Formula & System & Theory & Remark & Distance from Si to its nearest bonded Co neighbour [angstrom] & Si-Co bond length (max) [angstrom] & Minimum Si–Si bond length [angstrom] & max. Si-Si bond distance [angstrom] & Surface–adsorbate Si–C bond length [angstrom] \\
\hline
bare CoSi2(111), ending in a Si-Co-Si trilayer & surface Si atom (bonded to 4 Co and 2 Si, and to C of the adsorbate; 1.4 Å below the adsorbate-free surface's top heavy atom) beside reacted CF2 (split into CF (on Co and Si) and F (on Si)), coverage 0.91 per nm² & r²SCAN+rVV10 & other products may be lower & 2.25 & 2.31 & 2.58 & 2.59 & 2.06 \\